We ran r2SCAN+rVV10 on a neutral Se vacancy (site 1 of 2) in GeSSe (P3m1) (24-atom cell) and found that its average DOS within approximately ±0.4 eV of the Fermi level is 0.207 states/eV per atom.
When a neutral V vacancy (11-fold site) in TiV3O8 (Cm) (36-atom cell) is calculated with r2SCAN meta-GGA, the average DOS within approximately ±0.4 eV of the Fermi level is 0.198 states/eV per atom, the spin polarization near the Fermi level is 87.58 %, the total spin magnetic moment of the cell is 4 Bohr magnetons and the maximum spin magnetic moment on a single atom is 0.998 Bohr magnetons.
We ran revTPSS on a neutral N interstitial in Ru (Fm-3m) (27-atom cell) and found that its average DOS within approximately ±0.4 eV of the Fermi level is 1.004 states/eV per atom.
When NbTaTi2Si8 (C222, orthorhombic) is calculated with DFT (PBEsol), the average DOS within approximately ±0.4 eV of the Fermi level is 0.277 states/eV per atom and the enthalpy of mixing ΔH_mix from the F222 end members TiNbSi4 and TiTaSi4 is -0.092 meV/atom.